First-principles data

Q: What does r2SCAN+U give for MnAlO₃ (P1̄)?
A: The energy of formation is -2.66 eV/atom.

Task: estimate the r2SCAN+U+rVV10 result for NiMo₂O₇ (I4₁/amd).
Answer: energy of formation -1.50 eV/atom

Task: estimate the r2SCAN meta-GGA result for Ca₃Ag₄Au₃ (P2₁/m).
Answer: energy of formation -0.51 eV/atom

Q: What does r2SCAN meta-GGA give for V₂Mo (I4/mmm)?
A: The energy of formation is -0.09 eV/atom.

Task: estimate the r2SCAN+U result for CuNiHfO₄ (P1).
Answer: energy of formation -2.14 eV/atom

Q: What does r2SCAN meta-GGA give for Ta₃Ni₂Ga (P1̄)?
A: The energy of formation is -0.33 eV/atom.

Task: estimate the r2SCAN+U result for SrCoO₂F (Imma).
Answer: energy of formation -2.38 eV/atom

Task: estimate the r2SCAN+U result for Au₂ZrTiO₅ (P1̄).
Answer: energy of formation -2.30 eV/atom

Task: estimate the r2SCAN meta-GGA result for CuBe2GaS4 (I-4).
Answer: energy of formation -0.95 eV/atom

Task: estimate the r2SCAN meta-GGA result for InThMo₂N₅ (P1̄).
Answer: energy of formation -0.73 eV/atom

Q: What does r2SCANh give for Na₂HfS₃ (C2/m)?
A: The energy of formation is -1.75 eV/atom.

Q: What does r2SCAN meta-GGA give for LiCaP (P6₃/mmc)?
A: The energy of formation is -1.17 eV/atom.